Q: What does HISS give for Ga substituting for Hf near the a-HfO2/a-InGaZn4O7 interface (a-HfO2 side, 1.0 Å from interface 1, site with 7 O nearest neighbors) (remark: one site in one model; includes a wider rearrangement of the stack; involves a charge at which the stack's own anions bond to each other; not converged with the cell's size; the same calculation in HSE06 missed its lab check)?
A: The +1/-1 CTL referenced to the VBM of amorphous InGaZn4O7 is 1.93 eV.

Q: What does r²SCAN give for N substituting for O near the a-Al2O3/a-InGaZn4O7 interface (z = 2.2 Å into amorphous InGaZn4O7, with z = 0 at interface 1) (remark: one site in one model; the glass itself may hold the carrier; the same calculation in HSE06 missed its lab check)?
A: The 0/-1 CTL referenced to the VBM of amorphous InGaZn4O7 is 1.02 eV.